Calculated properties

added bromine atom in amorphous Ti₃₅Si₂₂N₄₃, average over simulation cells, zero-point energy not included by PBEsol on rescaled r2SCAN geometries (remark: not checked against measurements; a saddle's energy may be too low, if the glass itself settled; leaves out a cell with no converged saddle; for H in metallic glasses such barriers are mostly above the measured ones; a learned potential made the glass) → activation energy for permeation per atom relative to Br₂ gas 4.25 eV